initially clean Si(100)-p(2×2) with buckled dimers after adsorption of 3.4 F atoms per nm² (1.18 nm² cell) was studied in r2SCAN+rVV10, where its initial-state mean Bader charge of the surface silicon atoms that go on to bond 1 added F equals -0.01 e, its mean atoms-in-molecules (AIM) Bader charge after the modification for surface Si having 1 added F in its coordination shell equals 0.87 e, its avg. Si-Si back bond length, surface before modification, intact bonds, surface Si with 1 added F equals 2.352 Å and its mean interatomic distance along intact Si–Si back bonds in the modified surface, for surface Si binding 1 added F equals 2.376 Å.
one N atom replacing one O atom in a-InGaZnO4 at a reduced density of 5.24 g/cm³ (at an O site originally bonded to Ga at 1.82 Å, Zn at 1.90 Å, In at 2.11 Å) was studied in HSE06 (relaxed in HSE06) (remark: a learned potential made the glass; not checked against measurements, and a related check on crystals missed; one site in one model), where its trap depth Ec − Et (+/0) equals 1.59 eV and its trap level Et − Ev (+/0) equals 1.14 eV.
Within r2SCAN ΔSCF on r2SCAN+rVV10 geometries, a surface Hf atom (bonded to 6 O, and to O of the adsorbate; 1.6 Å below the adsorbate-free surface's top heavy atom) beside the adsorbed product of the step Ru(chd)(CO)3 → Ru(chd)(CO)2* + CO (chd = 1,3-cyclohexadiene) on monoclinic HfO2(-111) hydroxylated to 2.3 bridged and 2.3 terminal OH groups/nm² (coverage 0.76 per nm²) (remark: its lab check passed, but had no case like this; its calibration, in a metal, may not carry over; the product may have lower forms; less sure for a transition metal in a compound) is found to have an EB(Hf 4f7/2) (adsorbate-free surface E_vac = 0, calibrated to one experimental line) of 21.64 eV.
Within ωB97M-V/SMD//B3LYP-D4 with 12 explicit outer waters plus a DLPNO-CCSD(T) correction found without them, the aqueous equilibrium [MoO(O2)2(H2O)2] + H2O2 ⇌ [MoO(H2O2)(O2)2(H2O)] + H2O (ligand, in any protonation state: peroxide) (remark: not checked against measurements, and ωB97M-V/SMD's mean absolute error on binding constants is 1.8 log units) is found to have a log K value for the reaction at 25 °C of -3.1.
the ionization of [Ni(C6H6O7)(H2O)3] in water to its conjugate base [Ni(C6H5O7)(H2O)3]⁻ and H⁺ (ligand, in any protonation state: citrate) was studied in r2SCAN-D4/SMD//B3LYP-D4 with 12 explicit outer waters (remark: the same calculation in ωB97M-V/SMD missed its lab check; the method's mean absolute error on like measurements is 2.6 log units), where its acid ionization constant (pK_a) at 25 °C equals 2.0.
Within PBEsol on r2SCAN+rVV10 geometries, a free-standing (101) slab of polar orthorhombic (Pca21) Hf0.5Zr0.5O2 with 5 cation layers (polar axis c, Hf and Zr in alternate planes, bare) (remark: not checked against measurements; it may have no barrier to the lower form; only metastable) is found to have a vacuum level on the side the polarization points toward minus that on the opposite side of -0.95 eV.
F on O's site in amorphous In-Zn oxide (In:Zn = 5:1) (at an O site originally bonded to In at 2.04 Å, In at 2.11 Å, In at 2.15 Å) was studied in DD-PBE0 (remark: a learned potential made the glass; not checked against measurements; one site in one model; includes a lasting rearrangement of the glass), where its trap depth Ec − Et (+/−) equals -1.48 eV.
Within r²SCAN, antipolar Pbca-HfO2 with 18.8% of the host cations replaced by dysprosium and 4.69% of the oxygen sites left vacant to compensate (stress-free, one quasi-random Hf26Dy6O61 cell) (remark: not checked against measurements; a more distorted form of the stress-free antipolar phase is lower; 4f levels left out) is found to have a theoretical band gap (counting any defect levels) of 4.5 eV.
The etch step (*O)2Si(OH)2 + H2O(g) → (*O)Si(OH)3 + *OH (H2O breaking the Si-O back bond) on a-SiO2 with 4.1 OH/nm² (at a site where one Si atom starts bonded to O at 1.60, O at 1.63, O at 1.64, O at 1.64 Å, 1.45 nm² cell) was studied in r2SCAN+rVV10 (remark: one patch of a glass that a learned potential made; one site of one small amorphous model; the surface is metastable, as it has a lower form), where its ZPE correction to the activation energy from the adsorbed state equals -0.05 eV, its zero-point contribution to the energy of the transition state above the separated reactants equals 0.04 eV and its ΔZPE_ads (before reaction) equals 0.09 eV.
Within harmonic transition-state theory on r2SCAN+rVV10//rev-vdW-DF2, Ta(NH3)Cl4* → Ta(NH2)Cl4* + H* on the N-terminated ε-TaN(10-11) surface (remark: the same calculation in rev-vdW-DF2 missed its lab check on barriers; a bond is so stretched that an adsorbate may be little more than its pieces) is found to have a log10 of the site-normalized backward rate constant in s⁻¹ at unit coverages, 300 °C of -6.0.
Within transition-state theory on rev-vdW-DF2//r2SCAN+rVV10, HfCl4 adsorbed on a full inhibitor layer of trimethoxy(phenyl)silane (bound by SiPh(OMe)3 → SiC9H13O3* + ½ H2; 1.3 per nm²), less one molecule per cell, on clean W(110) surface (1.48 nm² cell, gas at 10 Pa) (remark: not checked against measurements; with estimated vibrations) is found to have a log10(equilibrium coverage) of the molecularly adsorbed species at 250 °C, as a fraction of sites and with reactions neglected of 0.0.
An O atom (bonded to 3 In; 2.41 Å from the defect) at an O vacancy (charge 0; the missing O was bonded to 4 In; nearest metals In at 1.8 Å, In at 2.2 Å, In at 2.9 Å, In at 3.0 Å and In at 3.1 Å) in non-crystalline In2O3 was studied in HSE06 on r2SCAN geometries (remark: such values missed their lab check; a learned potential made the glass; it may ionize in a larger cell; includes a lasting rearrangement of the glass), where its oxygen-17 quadrupolar coupling C_Q equals 6.55 MHz.
Within transition-state theory on r2SCAN+rVV10, tetrakis(dimethylamido)titanium adsorbed on amorphous Al2O3 with 7.2 OH per nm² (1.11 nm² cell) (remark: not checked against measurements; one patch of a glass that a learned potential made; the slab has a lower form) is found to have an Ea(molecular desorption, 250 °C) in the Arrhenius rate law of 1.44 eV, a log10(A_des / s⁻¹) for molecular desorption at 250 °C of 22.3, a decadic logarithm of the molecular desorption rate constant in s⁻¹ at 150 °C of 5.2, a decadic logarithm of the molecular desorption rate constant in s⁻¹ at 250 °C of 8.5, a decadic logarithm of the molecular desorption rate constant in s⁻¹ at 350 °C of 10.7 and a decadic logarithm of the molecular desorption rate constant in s⁻¹ at 450 °C of 12.3.
the transition state in the aqueous cleavage of the Si-N bond of Si(OH)-NH at a corner of the cage Si4(NH)6, whose other corners bear H (a cluster model of silicon nitride) by HF with H3O⁺ (3 further explicit waters, etchant at 1 mol/L, its parts already together, direct path with no adduct; at this point: Si-F forms and Si-N breaks) was studied in ωB97M-V/SMD//B3LYP-D4, where its Wiberg bond index of the Si–N bond to the leaving group equals 0.53, its IAO net charge q(Si) of the central atom equals 1.80 e, its IAO charge on the leaving N equals -0.95 e and its Si-F WBO (bond being formed) equals 0.12.
Within CCSD(T)//ωB97X-D3(BJ), gaseous Nb(O)H (name: hydridooxoniobium) (remark: not checked against measurements) is found to have an ionisation energy (vertical) of 7.59 eV, an ionization energy (adiabatic) of 7.56 eV and a vertical electron affinity of 1.07 eV.
the reaction Si(CH3)(OCH(CH2N(CH3)2)(CH3))* → dmap* + SiCH3* on Ni(111) (dmap: 1-dimethylamino-2-propoxide) was studied in harmonic transition-state theory on optB88-vdW//rev-vdW-DF2 (remark: the same calculation in rev-vdW-DF2 missed its lab check on barriers), where its log10(kf/s⁻¹) at 200 °C equals 3.4, its log10(kf/s⁻¹) at 300 °C equals 5.1, its log10(kf/s⁻¹) at 400 °C equals 6.3 and its log10 of the site-normalized backward rate constant in s⁻¹ at unit coverages, 300 °C equals 5.9.
polar orthorhombic (Pca21) Hf0.5Zr0.5O2 with Al on 6.25% of the cation sites and compensating vacancies on 1.56% of the O sites ((111) film at -2% biaxial strain, one quasi-random Hf15Zr15Al2O63 cell, uniform polarization reversal with oxygen crossing the cation planes, through Pbcm) was studied in r2SCAN+rVV10 (remark: the polar phase is strongly distorted), where its volume per cation site (TS) equals 31.89 Å³ and its theoretical band gap (at the transition state) equals 3.8 eV.
Interstitial hydrogen in α-N4Si3 (P31c) was studied in r²SCAN, where its net atomic charge of H from Bader analysis, defect charge state +1 equals 0.41 e and its net atomic charge of H from Bader analysis, defect charge state -1 equals -0.79 e.
Within r2SCAN+rVV10, a free-standing (010) slab of polar orthorhombic (Pca21) ZrO2 with 6 cation layers (polar axis c, with 2 × (O replaced by 2 F) on each face per 27 Å² cell) (remark: not checked against measurements; it may have no barrier to the lower form; only metastable) is found to have a mean cation–anion bond length in cation layer 1 (numbered from the higher-vacuum-level side) of 2.094 Å, a mean cation–anion bond length in cation layer 2 (numbered from the higher-vacuum-level side) of 2.150 Å, a mean cation–anion bond length in cation layer 3 (numbered from the higher-vacuum-level side) of 2.149 Å, a mean cation–anion bond length in cation layer 4 (numbered from the higher-vacuum-level side) of 2.143 Å, a mean cation–anion bond length in cation layer 5 (numbered from the higher-vacuum-level side) of 2.144 Å and a mean cation–anion bond length in cation layer 6 (numbered from the higher-vacuum-level side) of 2.110 Å.
a rhodium film strained to the in-plane lattice constant of monolayer MoS2 was studied in rev-vdW-DF2 (remark: the same calculation in r2SCAN+rVV10 missed its lab check on wetting), where its energy change per atom on transferring metal from its unstrained bulk to monolayer 1 (negative when it wets) equals 1.79 eV, its formation energy per atom of monolayer 2 relative to the unstrained bulk metal equals 0.92 eV, its formation energy per atom of monolayer 3 relative to the unstrained bulk metal equals 0.50 eV, its formation energy of the first monolayer per unit area, from the bulk metal and the bare substrate equals 3.29 J m-2 and its monolayer binding energy per adatom, relative to atoms in vacuum, for the first ML (> 0 if bound) equals 4.32 eV.
Within B2GP-PLYP-D3(BJ)//ωB97X-D3(BJ), bond scission in a free Mo(PF3) molecule yielding Mo and PF3 (remark: not checked against measurements; a ground state's spin is unsure) is found to have a 0 K bond dissociation energy of 0.27 eV.
Within r2SCAN+rVV10, pseudomorphic Rh on O-terminated TiN(111) (1 ML O at the next N positions) (remark: this method missed its lab check on wetting; an idealized termination) is found to have an energy change per atom on transferring metal from its unstrained bulk to monolayer 1 (negative when it wets) of 2.18 eV, a formation energy per atom of monolayer 2 relative to the unstrained bulk metal of -0.04 eV, a formation energy per atom of monolayer 3 relative to the unstrained bulk metal of 0.32 eV, a formation energy of the first monolayer per unit area, from the bulk metal and the bare substrate of 4.52 J m-2 and a monolayer binding energy per adatom, relative to atoms in vacuum, for the first ML (> 0 if bound) of 3.61 eV.
the reaction CH2CHC* → CHCHC* + H* on Al-terminated Al3Ti(110) was studied in rev-vdW-DF2 (remark: this method missed its lab check), where its activation energy (Ea) relative to the adsorbed reactant state equals 1.31 eV.
the gas-phase electron-impact dissociative ionization MgH + e⁻ → Mg⁺ + H + 2e⁻ was studied in CCSD(T)//ωB97X-D3(BJ) (remark: not checked against measurements), where its thermochemical threshold at 0 K equals 8.88 eV.